According to PBEsol, the lithium indium telluride LiInTe2 [#164] (ε_[11-20] = -0.75%, uniaxial) has a frequency of the lowest Γ-point optical mode (negative values denote imaginary frequencies) of 85.99 cm-1.